DFT results

(101) surface of α-cristobalite SiO₂ with a single-silanol density of 4.9 nm⁻², Si atom (in C4H12NO3Si; bonded to N and 2 C, and to O of the surface) of the adsorbed product of the step O-SiMe2(NMe2)* + O3 → O-SiMe2(NMeCH2-OOOH)* (earlier: SiMe2(NMe2)2 binds at O-H and loses NMe2 as HNMe2), adsorbate coverage of 0.61 per nm² | HSE06 ΔSCF on r²SCAN+rVV10 geometries (remark: its lab check passed, but had no case like this; the product may have lower forms) | core-level Si 2p3/2 binding energy (from the vacuum level of the adsorbate-free surface, calibrated to one measured line): 107.18 eV | core-level Si 2p3/2 binding-energy shift (relative to the substrate's own line): -1.51 eV
InGaZnO₄ in a low-density amorphous state at 4.75 g/cm³, In atom (bonded to 6 O; 2.72 Å from the defect) at interstitial H (charge +1; as a hydroxyl; nearest metals Ga at 2.3 Å, Ga at 2.6 Å, In at 2.7 Å, Ga at 2.9 Å and Ga at 3.1 Å) | r²SCAN (remark: such values missed their lab check, which had only other elements; a learned potential made the glass; includes a lasting rearrangement of the glass) | quadrupole coupling C_Q of ¹¹⁵In: -66 MHz | field-gradient asymmetry η: 0.83
α-silicon nitride, point defect Ce_Si, 6c site, 4 N neighbors, mean distance 1.74 Å, chemical potentials giving the lowest formation energy: Δμ(Ce) = -3.1 eV, Δμ(Si) = -1.6 eV (elemental references) | r²SCAN with HSE06 band edges (remark: not converged with the cell's size; not checked against measurements) | formation energy with Fermi level at valence band top (charge +1): 3.71 eV | formation energy with Fermi level at valence band top (charge 0): 4.23 eV | formation energy with Fermi level at valence band top (charge -1): 7.28 eV | formation energy with Fermi level at valence band top (charge -2): 12.69 eV | formation energy with Fermi level in mid gap: 4.21 eV
RuCp2 adsorbed on chlorinated monoclinic HfO2(-111), with 2.3 terminal Cl and 6.9 bridging Cl per nm², molecular adsorbate, areal density 0.76 nm⁻² | r²SCAN+rVV10 | deformation energy of the surface: 0.01 eV | deformation energy of the adsorbate: 0.00 eV | interaction energy of the deformed adsorbate and surface: -0.51 eV | nonlocal dispersion term of the adsorption energy: -0.36 eV
Ru(0001) (clean surface), tetrakis(dimethylamido)hafnium adsorbed on a full inhibitor layer of thiophene (bound by thiophene → C4H4S*; 2.5 per nm²), 1.57 nm² surface unit cell, gas-phase pressure of 10 Pa | transition-state theory on rev-vdW-DF2//r²SCAN+rVV10 (remark: not checked against measurements; with estimated vibrations) | log10 of the equilibrium fractional coverage by the intact molecule, ignoring reactions (250 °C): -10.9
molybdenum in Im3̄m | RPBE on rescaled r²SCAN geometries | bulk density of states at the Fermi level: 0.602 states/(eV atom)
otherwise H-passivated Si(001)-2×1 surface, reaction AsH2* + H* → AsH* + H2(g) (elimination from an adsorbed fragment; the group's H leaves with the other site's H) at neighbouring atoms of two dimers in one row (Si-AsH2 and Si-H), 2.36 nm² supercell | transition-state theory on HSE06-D3(BJ)//r²SCAN+rVV10 (remark: not checked against measurements; a spin crossing wasn't calculated; its electronic state is in doubt; the saddle may be that of another motion) | log10 of the rate constant of crossing the barrier in s⁻¹ (400 °C): -1.2 | log10 of the rate constant of crossing the barrier in s⁻¹ (600 °C): 2.4 | log10 of the rate constant of crossing the barrier in s⁻¹ (800 °C): 4.6 | log10 of the rate constant of crossing the barrier in s⁻¹ (1000 °C): 6.2
gas-phase reaction Al(CH3)I2 → AlI + CH3I | transition-state theory on CCSD(T)//PBE0-D3(BJ) with Lindemann falloff (remark: the same calculation in ωB97M-V missed its lab check on main-group rates) | log10 of the rate constant in s⁻¹ (300 °C, in 100 Pa of N2): -21.2
RuSi in Pm-3m, off-center B on Si's site | PBEsol (remark: not checked against measurements) | formation energy relative to that of B's most stable site (extreme Ru-rich limit, where a native defect costs no energy): 0.00 eV | formation energy relative to that of B's most stable site (extreme Si-rich limit, where a native defect costs no energy): 0.24 eV | formation energy relative to that of B's most stable site (chemical potentials midway between their two extremes): 0.00 eV
gaseous PH2(OtBu), name: (tert-butoxy)phosphine | ωB97M-V//ωB97X-D3(BJ) | change in the cation's energy on relaxing from the neutral's geometry: -1.06 eV
SiHI₃* → SiHI₂* + I* on Ni/Si-terminated NiSi(111) | optB88-vdW//rev-vdW-DF2 (remark: the same calculation in rev-vdW-DF2 missed its lab check; the saddle is mainly another motion than the bond's breaking; further bonds break past the saddle) | activation barrier from the adsorbed reactant: 0.12 eV | energy of the transition state relative to the gas-phase reactant: -0.74 eV
Tl-doped Si (Fd-3m, 7.7×10²⁰ cm⁻³, 1.56 at.% substitutional Tl), periodic dopants in charge state q = 0, undoped lattice parameters from r2SCAN, w/o SOC | HSE06 on r²SCAN geometries (remark: not checked against measurements; the mass is rough, as the band is strongly mixed) | band velocity relative to the undoped band's (corrected for the array's band folding, at the Fermi surface): 0.97
amorphous multicomponent oxide with In, Ga and Zn cations in a mole ratio of 1:3:6, Ga atom (bonded to 4 O; 3.96 Å from the defect) at an O vacancy holding one H (charge -1; as H on metal; the missing O was bonded to 1 In, 1 Ga and 1 Zn; nearest metals Ga at 2.1 Å, Zn at 2.3 Å, Zn at 3.1 Å, In at 3.4 Å and Zn at 3.5 Å) | HSE06 on r²SCAN geometries (remark: such values missed their lab check; a learned potential made the glass; it may ionize in a larger cell; metals trap two of the electrons, and in HSE06 such forms are almost never as stable as charge +1) | quadrupole coupling C_Q of ⁷¹Ga: -19.3 MHz
nickel monoaluminide in Pm3̄m, free-standing (100) nanofilm (thickness 1.29 nm), 9 atomic layers, Al-terminated on both sides, ordered F adlayer of 6.1 atoms/nm² on the top surface, T = 300 K, transport along [010] | RPBE on rescaled r²SCAN geometries (remark: not checked against measurements) | ballistic conductance per width (Fermi level shifted by -0.2 eV): 15.1 G₀/nm | ballistic conductance per width (Fermi level shifted by -0.1 eV): 15.0 G₀/nm | ballistic conductance per width (Fermi level shifted by +0.1 eV): 15.3 G₀/nm | ballistic conductance per width (Fermi level shifted by +0.2 eV): 13.9 G₀/nm
scandium trialuminide in Pm3̄m, (111) CSF, rigid-body shift (1/6)[112̄] | r²SCAN (remark: rough) | expansion normal to the fault: 0.20 Å
reaction Ir(EtCp)(cod)* → Ir(cod)* + (EtCp)* on Ir(111), cod: 1,5-cyclooctadiene | RPBE//rev-vdW-DF2 (remark: the saddle is mainly another motion than the bond's breaking; the reactant is unbound in this method, so this means little) | activation barrier from the adsorbed reactant: 1.37 eV